DFT results

P at the [1-10] Σ11 (113) symmetric tilt grain boundary in bcc Mo, replacing Mo at the most open boundary site, coverage of one solute atom per 0.99 nm²
functional: r2SCAN
remark: this method missed its lab check
energy of the segregated solute minus that of the solute on a substitutional site in bulk Mo: 0.07 eV